Computed values

Within r2SCAN meta-GGA, SrOsFeO6 [P-31m] (remark: not the ground state; doubtful: it includes the strain energy of another functional's geometry) is found to have a formation energy per atom of -1.6 eV/atom.
TaNb6 [I4/mmm] (+1.6% biaxial strain in the (001) plane) was studied in MACE-MPA-0 (machine-learned potential), where its mean atomic volume equals 19 Å^3/atom.
Within DFT (PBEsol), Ag7Zn3 [C2/m] is found to have a calculated band gap of 0.0 eV.
Within r2SCAN meta-GGA, Cd4S2SeTe [I-42m] is found to have a formation energy per atom of -0.7 eV/atom.
Co3Au3Ag2 [Pm] (on the lattice of Co3Au3In2) was studied in r2SCAN meta-GGA, where its total magnetic moment per atom equals 0.0 μB per atom.
Within rVV10, C12H4I4Se2S4 [P-1] (at 2 GPa) is found to have a mean atomic volume of 16 Å^3/atom.
Ti2FeRuCo2Al2 [P-4m2] was studied in SevenNet-l3i5 (machine-learned potential), where its formation energy per atom equals -0.7 eV/atom.
Within DFT-LDA, TaW3Co8 [P-4m2] is found to have a total magnetic moment per atom of 0.0 μB per atom.
HfZn3Ga3 [R-3m] was studied in r2SCAN+SOC, where its mean atomic volume equals 18 Å^3/atom.
Zr3GeO [Cmcm] was studied in mBEEF, where its density of states within about 0.2 eV of the Fermi energy equals 0.359 states/eV per atom.
Nb4WCr3N4 [Amm2] (-0.5% uniaxial strain along [100]) was studied in HSE12, where its calculated band gap equals 0.0 eV.
Within r2SCAN meta-GGA, La2MnFe3As4 [P-4m2] (remark: not the ground state) is found to have a mean atomic volume of 18 Å^3/atom.
Mn4Fe2PbSn [P-4m2] was studied in SevenNet-l3i5 (machine-learned potential) (remark: not the ground state; doubtful: it relaxed to a cell whose proportions differ from the given one's by over 8%), where its C44 equals 76.43 GPa and its Poisson's ratio (Hill) equals 0.286.
Sr2HfS4 [Pbam] was studied in PET-OMAD-S (machine-learned potential), where its mean atomic volume equals 24 Å^3/atom.
Au8AgSi2 [C2/m] was studied in OFR2 (remark: doubtful: it includes the strain energy of another functional's geometry), where its formation energy per atom equals 0.1 eV/atom.
Sc2Ir3Pb2 [R3m] (on the lattice of Sc2Ir3Sn2) was studied in r2SCAN meta-GGA, where its avg. NN distance r_NN equals 2.719 Å and its mean first-shell distance at the Pb site equals 2.891 Å.
KInO2 [R-3m] was studied in DFT (PBEsol), where its mean atomic volume equals 14 Å^3/atom.
Pt2Ni3Si4 [P3m1] was studied in AM05 (remark: doubtful: it includes the strain energy of another functional's geometry), where its formation energy per atom equals -0.4 eV/atom.
HfTi3C2N2 [Pmmm] (-0.5% biaxial strain in the (001) plane) was studied in MACE-MPA-0 (machine-learned potential), where its mean atomic volume equals 10 Å^3/atom.
Within r2SCAN meta-GGA, RbPbBr3 [Pnma] is found to have a calculated direct band gap of 3.341 eV.
Hf3Ga2 [P4/mbm] (+2% biaxial strain in the (001) plane) was studied in HSE06 hybrid DFT, where its mean atomic volume equals 19 Å^3/atom.
Within HSE06 hybrid DFT, Gd2CN2O2 [P-3m1] (-1.6% biaxial strain in the (0001) plane) is found to have a total magnetic moment per atom of 2.0 μB per atom.
Within PET-OMat-S (machine-learned potential), Sr3Ca3Ge10 [C2] is found to have a formation energy per atom of -0.5 eV/atom.
Within DFT (PBEsol), ordered Sn0.5Ge0.5Pb2 [P-3m1] (at 3 GPa) is found to have a calculated band gap of 0.0 eV.
MnPtGa2 [P4/mmm] was studied in DFT-LDA (remark: not the ground state; doubtful: it includes the strain energy of another functional's geometry), where its formation energy per atom equals -0.3 eV/atom.
Within HSE12, CaAgPb2 [P4/nmm] (remark: doubtful) is found to have a density of states within about 0.2 eV of the Fermi energy of 0.405 states/eV per atom.
HfO2 [P42/nmc] was studied in HSE06 hybrid DFT, where its calculated band gap equals 6.3 eV. Experiment gives HfO2 (phase not stated) a band gap of 6.0 eV (gate oxide).
BeAu2F4 [I-42m] was studied in optB88-vdW (remark: doubtful: it includes the strain energy of another functional's geometry), where its formation energy per atom equals -1.7 eV/atom.
Within vdW-DF2, AuSnCo6In4 [P3m1] is found to have a total magnetic moment per atom of 0.5 μB per atom.
HfCr6P4 [P-6m2] was studied in DFT-LDA (remark: doubtful: it includes the strain energy of another functional's geometry), where its formation energy per atom equals -0.6 eV/atom.
In6P4SbAs [C222] was studied in vdW-DF-C09, where its formation energy per atom equals -0.1 eV/atom.
ordered Cs1.5Rb1.5Bi [P3m1] (+0.8% biaxial strain in the (0001) plane) was studied in r2SCAN meta-GGA, where its mean atomic volume equals 56 Å^3/atom.